Simulation summary

- NiH₄I₂O₁₀·6H₂O in P2₁/c, no. 14: r2SCAN+rVV10 magnitude of the I quadrupole coupling constant 181 MHz, maximum iodine nuclear quadrupole resonance (NQR) frequency 50.5 MHz
- Mg2NiIn2 in I41/amd: r2SCAN meta-GGA magnitude of the Ni quadrupole coupling constant 4.66 MHz, maximum nickel nuclear quadrupole resonance (NQR) frequency 2.33 MHz, V_zz at the In nucleus -11.7 ×10²¹ V/m², asymmetry parameter η of the In EFG tensor 0.09, magnitude of the In quadrupole coupling constant 218 MHz, maximum indium nuclear quadrupole resonance (NQR) frequency 36.3 MHz
- MgZn2Ga6 in C2/c: r2SCAN meta-GGA magnitude of the Zn quadrupole coupling constant 13.8 MHz, maximum zinc nuclear quadrupole resonance (NQR) frequency 3.89 MHz
- LaPdCuAu in R3m, no. 160: r2SCAN meta-GGA magnitude of the Pd quadrupole coupling constant 135 MHz, maximum palladium nuclear quadrupole resonance (NQR) frequency 40.4 MHz, V_zz at the Cu nucleus 4.30 ×10²¹ V/m², asymmetry parameter η of the Cu EFG tensor 0.00, magnitude of the Cu quadrupole coupling constant 22.8 MHz, maximum copper nuclear quadrupole resonance (NQR) frequency 11.4 MHz
- CaCo2Si2N in I4/mmm: r2SCAN meta-GGA magnitude of the N quadrupole coupling constant 0.315 MHz, maximum nitrogen nuclear quadrupole resonance (NQR) frequency 0.236 MHz
- Sr₄CaCr₂O₆S₂ in P4̄m2, no. 115: r2SCAN meta-GGA magnitude of the Cr quadrupole coupling constant 24.4 MHz, maximum chromium nuclear quadrupole resonance (NQR) frequency 12.2 MHz, V_zz at the S nucleus 2.36 ×10²¹ V/m², asymmetry parameter η of the S EFG tensor 0.23, magnitude of the S quadrupole coupling constant 3.95 MHz, maximum sulfur nuclear quadrupole resonance (NQR) frequency 1.99 MHz
- α-Cu₂As₂O₇: r2SCAN meta-GGA magnitude of the As quadrupole coupling constant 89.6 MHz, maximum arsenic nuclear quadrupole resonance (NQR) frequency 45.8 MHz
- K₂B₂Se₇ in C2/c, no. 15: r2SCAN+rVV10 magnitude of the B quadrupole coupling constant 0.224 MHz, maximum boron nuclear quadrupole resonance (NQR) frequency 0.124 MHz